Computed values

formula & space group & system & functional & remark & result & experiment \\
\hline
ordered Mg0.5Zn0.5Se & P3m1, #156 & arsenic-on-selenium substitution (next to 1 Mg and 3 Zn), 1 in 18 & mBJ & - & calculated largest energy gap near the Fermi level 2.517 eV; calculated ε(lowest unoccupied) − ε(highest occupied) 0.000 eV & - \\
LuScP2(110) surface & P4/mmm, #123 & 8.2 Å film & PBE & - & calculated Eg 0.0 eV & - \\
GeBi2Se4 & R3m, #160 & - & r2SCAN & - & hole effective mass (harmonic mean over directions) 0.481 mₑ & - \\
Ge4STeSe2 & Pm, #6 & - & LDA & - & formation energy from the elements -0.2 eV per atom & - \\
Ge5Si & P3m1, #156 & phosphorus-on-silicon substitution (site 2 of 2), 1 in 6 & r2SCAN & - & substitutional energy 0.6 eV & - \\
Ga2Al2SbAs3 & Fmm2 & - & PET-MAD-S 1.6 (machine-learned potential) & - & formation energy from the elements -0.4 eV per atom & - \\
Mg3P2 & P-3m1 & (11-20) surface, 12.4 Å film & optB88-vdW & - & ionization energy 4.6 eV & - \\
titanium(III) bromide (TiBr3) & R-3, #148 & two-dimensional (2D) nanosheet, 2 layers & r2SCAN & - & total magnetic moment per atom 0.2 μ_B/atom & - \\
MoSeTe & P63mc, #186 & - & rev-vdW-DF2 & - & CBM effective mass 0.53 mₑ & - \\
bcc tantalum metal & - & substitutional molybdenum, 3.12% Mo & PBE & - & unit cell dimension a 3.314 Å; average bond length at the dopant site (8 nearest neighbors) 2.818 Å; change in cell volume per atom -0.336 % & - \\
GeBi2Te4 & R3m & - & r²SCAN+rVV10 & - & formation energy from the elements -0.2 eV per atom & GeBi2Te4 (R-3m): formation enthalpy = -114 kJ/mol \\
Mg3ZnGe4Te12 & Pm & - & HSE06 & doubtful: it includes the strain energy of another functional's geometry & mixing energy relative to MgGeTe3 and ZnGeTe3 in the Pm structure -6.351 meV/atom & - \\
ordered Ga0.5Al0.5N(11-20) surface & R3m, #160 & 7.8 Å film & CHGNet 0.3.0 (machine-learned potential) & - & E_surf 1.3 J m⁻² & - \\
HfGe2SiO8 & Pm & - & r2SCAN & - & unit cell dimension a 4.451 Å; b-axis length 2.916 Å; c 8.968 Å; density 6.847 g/cm³; mean NN distance 1.866 Å; average distance between Hf and its 6 nearest neighbours 2.041 Å & - \\
palladium (Pd) & - & (001) slab, 13.7 Å film & rVV10 & - & electron work function 5.4 eV & Pd (fcc, Fm-3m): work function = 5.12 eV \\
HfMoN2 & P-6m2, #187 & manganese-on-molybdenum substitution, 1 in 9 & PBEsol & - & density of states within about 0.4 eV of the Fermi energy 0.479 states/eV per atom; spin polarization P close to the Fermi level 2.23 %; total spin moment ms of the cell 4.708 μ_B; maximum local spin moment 3.632 μ_B & - \\